Simulation summary

* wurtzite Zn0.67Mg0.33O doped with 8.33% Sr on the cation sites, zero external stress, random alloy modelled by one Zn28Mg16Sr4O48 SQS, no domain walls: HSE06 (remark: the same calculation in r2SCAN+rVV10 missed its lab check) d33 15.9 pm/V, d31 -6.9 pm/V, d15 -10.4 pm/V, d33,f piezo coefficient of a clamped thin film (c-axis direction) 8.41 pm/V
* substitutional P on the Al site at the Al3Sc(111)/Ru(0001) coincidence interface, solute coverage 1 atom per 0.87 nm², 3:13 coincidence cell, 16.1° rotation, Ru strained 2.7% and 2.7%: RPBE (remark: the same calculation in r2SCAN missed its lab check; an idealized interface, with no sites tried inside the Ru; the conductor would break within itself first) free-surface minus interface segregation energy per solute atom (Rice-Wang, negative = embrittling), with the solute on the Al3Sc fracture surface -0.34 eV
* monoclinic (P21/c) Hf0.5Zr0.5O2 with V on 6.25% of the cation sites and N on 3.12% of the anion sites, stress-free, one quasi-random Hf15Zr15V2O62N2 cell: r²SCAN+rVV10 average Bader charge of V 2.16 e, average Bader charge of Hf 2.72 e, average Bader charge of Zr 2.68 e, average Bader charge of O -1.34 e, average Bader charge of N -1.13 e
* bare Ru(0001) surface, ordered monolayer of the alcohol C18H38O (R-OH → RO* + ½ H2, R = octadecyl): BEEF-vdW on rev-vdW-DF2 geometries (remark: not checked against measurements; a small difference, which magnifies errors) differential reaction energy per molecule from 3.97 to 4.54 molecules/nm² (negative = favorable) 0.0 eV, differential reaction energy per molecule from 4.54 to 5.29 molecules/nm² (negative = favorable) -3.5 eV
* WSi2 [I4/mmm], freestanding 0.68-nm-thick (110)-oriented thin film, 3-atomic-layer slab, ordered H adsorption on the top side at a coverage of 5.6 × 10¹⁴ atoms/cm², conduction along [1-1-1] at 300 K: RPBE on rescaled r²SCAN geometries (remark: not checked against measurements) ballistic conductance per unit width at E − EF = -0.2 eV 6.68 G₀/nm, ballistic conductance per unit width at E − EF = -0.1 eV 6.76 G₀/nm, ballistic conductance per unit width at E − EF = +0.1 eV 4.34 G₀/nm, ballistic conductance per unit width at E − EF = +0.2 eV 4.11 G₀/nm
* GaAs (F-43m) with a substitutional aluminum concentration of 1.4×10²¹ cm⁻³ (6.25% of the gallium sublattice), neutral dopants arranged periodically, fixed undoped r2SCAN cell, without spin-orbit interaction: r2SCAN (remark: not checked against measurements) electron–dopant scattering potential (rms matrix element × cell volume) for states 1.11 Å⁻¹ apart and 0.41 eV from the band edge 37 eV Å³
* (0001) surface of β-Si3N4 terminated by OH (6.0 nm⁻²) and NH (6.0 nm⁻²), etch step (*N)SiF3 + HF(g) + HF(g) → *NH + HF(g) + SiF4(g) (HF breaking the last Si-N back bond, with a second HF as the proton's relay; once the site has reacted with 2 HF), simulation box with 1.50 nm² in-plane area: HSE06-D3(BJ)//r²SCAN+rVV10 (remark: one edge is a state of the slab's back; the product has a lower form; the surface is metastable, as it has a lower form) calculated gap between the highest occupied and lowest unoccupied levels of the thin slab, surface states included, after the step and loss of any gaseous product 5.00 eV, position of the slab's highest occupied electronic level after the step and loss of any gaseous product (vacuum level set to zero) -6.82 eV, lowest unoccupied energy level of the slab relative to vacuum after the reaction step and removal of any gaseous product -1.82 eV
* amorphous MoO3 with an OH density of 4.1 nm⁻², as a model of native Mo oxide, reaction Ru(chd)(CO)3 → Ru(chd)(CO)2* + CO (Ru(chd)(CO)3 = tricarbonyl(1,3-cyclohexadiene)ruthenium), 1.46 nm² of surface per supercell: HSE06-D3(BJ)//r²SCAN+rVV10 (remark: r2SCAN+rVV10 missed its lab check on barriers; from a constrained structure, not a true saddle; one patch of a glass that a learned potential made) transition-state level, with the zero of energy at the separated reactants 0.21 eV